{"formula": "CdCoO₃", "sg": "P4/mmm", "case": "at p = 8 GPa", "xc": "WC", "density of states N(E) averaged over approximately E_F ± 0.2 eV [states/eV per atom]": 0.621, "spin polarisation in the vicinity of the Fermi level [%]": -74.19, "largest single-site spin moment (m_max) [μ_B]": 1.599}
{"formula": "LiPdCu", "sg": "Imma", "xc": "DFT (PBEsol)", "density of states N(E) averaged over approximately E_F ± 0.2 eV [states/eV per atom]": 0.324, "shear modulus (VRH average) [GPa]": 49.16, "E_Hill [GPa]": 127.1, "ν (Hill average)": 0.293, "v_L (polycrystal) [km/s]": 5.003, "isotropic aggregate V_S [km/s]": 2.706}